Calculated properties

Q: What does DFT (LDA) give for a Ni-for-Si substitution in CaRhSi in P4/nmm (on 1 of 8 sublattice sites)?
A: The density of states within about 0.4 eV of the Fermi level is 0.503 states/eV per atom.

Task: estimate the HSEsol result for the (0001) Ca3Sn surface in P6_3/m (film 11.0 angstroms in thickness).
Answer: theoretical band gap 0.0 eV

Q: What does DFT (LDA) give for the (110) Y3Cu2Al surface in P4/mmm (film 9.7 angstroms in thickness)?
A: The density of states within about 0.2 eV of the Fermi level is 0.946 states/eV per atom.

Q: What does DFT (r2SCAN) give for the (100) CdHg3ZnSe5 surface in Imm2 (film 8.5 angstroms in thickness)?
A: The surface energy is 0.2 J/m².

Task: estimate the DFT-PBEsol result for a neutral Tl vacancy (next to 5 K, 1 Na and 6 Tl) in K8Na3Tl13 in R-3m (24-atom cell, from the pure elements).
Answer: formation energy 0.9 eV

Q: What does DFT (LDA) give for a W-for-Nb substitution in lithium niobite (LiNbO2) (on 1 of 8 sublattice sites)?
A: The theoretical widest gap near the Fermi level is 1.437 eV and the theoretical gap between filled and empty levels is 0.000 eV.

Q: What does PET-OMAD-S (machine-learned potential) give for a neutral Ag-site vacancy in Mg5Ag2Zn in Pbam (pure-element reservoirs, 32-atom supercell)?
A: The formation energy is 0.9 eV.

Q: What does mBEEF give for Cs2K2CdP2 in R-3m?
A: The volume is 42 Å³ per atom.

Q: What does DFT-PBEsol give for BaAg5Zn2 in Immm?
A: The lowest optical phonon at the zone centre (negative if imaginary) is 44.31 cm⁻¹.

Q: What does DFT (r2SCAN) give for a Ta-for-Sc substitution in ScTe in P6_3/mmc (on 1 of 16 sublattice sites)?
A: The density of states within about 0.4 eV of the Fermi level is 0.676 states/eV per atom.

Q: What does DFT-PBEsol give for Y4SiPSe2 in P2/m?
A: The elastic Debye temperature is 371.4 K.

Q: What does WC give for the (100) Sn2GeSiO8 surface in Imm2 (film 9.7 angstroms in thickness)?
A: The electron affinity is 5.8 eV.

Q: What does PET-MAD-S 1.6 (machine-learned potential) give for a Sc-for-Ga substitution in SC16 GaAs in Pa-3 (on 1 of 16 sublattice sites)?
A: The substitution energy is -1.2 eV.

Task: estimate the DFT (r2SCAN) result for a neutral Mo-on-Zr antisite (site 2 of 2) in Zr3Nb2MoN6 in P-6m2 (48-atom cell).
Answer: density of states within about 0.4 eV of the Fermi level 0.397 states/eV per atom

Q: What does DFT (r2SCAN) give for a neutral Lu-site vacancy (8-fold site) in Lu5Rh3 in P6_3/mcm (supercell of 32 atoms)?
A: The mean outward shift of the defect site's first shell of neighbours is 0.037 Å and the largest shift of a host atom is 0.259 Å.

Q: What does DFT (r2SCAN) give for Hf2Ni2Au in P4/mbm?
A: The lattice constant a is 6.943 Å, the lattice constant c is 3.265 Å, the density is 14.16 g/cm³, the mean distance to the nearest neighbour is 2.560 Å and the mean distance from Hf to its 6 nearest neighbours is 2.626 Å.

Task: estimate the r2SCAN+D3(BJ) result for a sheet of VSnSSe3 in Pm (2 layers) (remark: doubtful: the cells may differ in a second way, such as a distortion that only some of them made, so their differences needn't come from the stated change).
Answer: cleavage energy 0.4 J/m²

Q: What does DFT (r2SCAN) give for an Au-for-Ag substitution (site 1 of 2) in Ag3PSe4 in Pmn2_1 (Au doping level: 8.33%)?
A: The lattice constant a is 7.930 Å, the lattice constant b is 7.350 Å, the lattice constant c is 6.679 Å, the mean distance from the doped site to its 6 nearest neighbours is 2.814 Å and the change in volume per atom is -0.214 %.

Q: What does hybrid DFT (HSE06) give for Gd2Ge2O7 in C2/m?
A: The largest spin moment on one atom is 6.843 μB.

Task: estimate the DFT (r2SCAN) result for a (110) thin film of Zr2Al3 (~9 Å slab cut parallel to {210} of the cubic parent structure, with Sn occupying the outermost Al sites).
Answer: work function 3.7 eV

Task: estimate the DFT (r2SCAN) result for an Ag-for-Cu substitution in UCu2As2 in P-3m1 (on 1 of 12 sublattice sites) (remark: doubtful: the cell isn't fully relaxed).
Answer: density of states within about 0.4 eV of the Fermi level 0.592 states/eV per atom, spin polarisation near the Fermi level 59.06 %, net spin moment of the cell 12.33 μB and largest spin moment on one atom 2.078 μB

Task: estimate the DFT (r2SCAN) result for the (100) KInSe surface in Cmcm (film 12.1 angstroms in thickness).
Answer: mean distance to the nearest neighbour 2.827 Å, distance between the film's outermost nuclei 12.70 Å and shortest distance between two atoms 2.585 Å

Q: What does hybrid DFT (HSE06) give for the (010) BaLa5Sb6 surface in C2/m (film 20.8 angstroms in thickness)?
A: The theoretical band gap is 0.0 eV.

Q: What does PET-OMAD-S (machine-learned potential) give for a neutral Rh-site vacancy in Sc3Rh2Al in P4/mmm (pure-element reservoirs, 24-atom supercell)?
A: The formation energy is 2.4 eV.